Compound  System  Theory  Remark  Defect–wall interaction energy, with attraction counted as positive [eV]  Absolute difference in defect energy between the two domains [eV]
substitutional Mg on the Ti site at the 180° domain wall lying in the (100) plane of tetragonal BaTiO3  pseudomorphic to SrTiO3, q = -2, defect coordinates (0.5, 0.5, 0.5) referred to the non-polar parent structure, defect coverage of one per 65 Å² of wall  HSE06 on r²SCAN+rVV10 geometries  not checked against measurements; the defect partly reverses its neighbours; uncorrected for its images' field, which can attract the wall  0.034  0.001
180° domain wall on (010) in ferroelectric orthorhombic Pca2_1 Hf0.5Zr0.5O2 with Ti substituted for Hf at the wall  same tetragonal pattern in both domains, no polar-layer offset, cation species alternating by plane along [001], defect charge 0, site (0, 0, 0) of the nonpolar parent cell, wall area per defect 53 Å²  PBEsol on r²SCAN+rVV10 geometries  not checked against measurements  0.190  0.000
substitutional O on the N site at the 180° domain wall lying in the (11-20) plane of wurtzite GaN  defect in the +1 charge state, armchair inversion domain wall, 1 defect/114 Å² of wall  r²SCAN+rVV10  not checked against measurements; uncorrected for its images' field, which can attract the wall  0.168  0.000
substitutional Fe on the Zn site at the 180° domain wall lying in the (21-30) plane of wurtzite ZnO  array of kinks spaced 2.5 cells apart on an IDB*, wall moves as the kinks move, defect of charge +1, wall area 89 Å²/defect  HSE06 on r²SCAN+rVV10 geometries  not checked against measurements; uncorrected for its images' field, which can attract the wall  0.081  0.002